* zincblende GaAs (F-43m), niobium dopant on a gallium site (NbGa), uncharged, 2 unpaired e⁻: r²SCAN on-site IFC of Nb (isotropic) 13.9 eV/Å²
* magnesium oxide MgO (Fm-3m), niobium dopant on a magnesium site (NbMg), defect charge of +3: HSE06 on-site IFC of Nb (isotropic) 33.1 eV/Å²